compound, case, method, remark, stable charge with the Fermi level at the VBM of Si0.75Ge0.25 [e], stable charge with the Fermi level at the CBM of Si0.75Ge0.25 [e]
"P_Si + H near the HfO2/SiO2/Si0.75Ge0.25(001) interface, Si0.75Ge0.25 pseudomorphically strained to Si", "7.3 Å below interface 1 on the Si0.75Ge0.25 side, top SiO2/Si0.75Ge0.25(001) interface", HSE06, one site in one model; shallow levels aren't counted; the passivant doesn't stay bonded at the defect; its depth differs with its charge, 2, 0.00
"V_O+Cl near the SiO2/Si0.75Ge0.25(001) interface, with the Si0.75Ge0.25 strained to Si", "within Si0.75Ge0.25, 0.3 Å from interface no. 1", HSE06, one site in one model; shallow levels aren't counted, 1, -1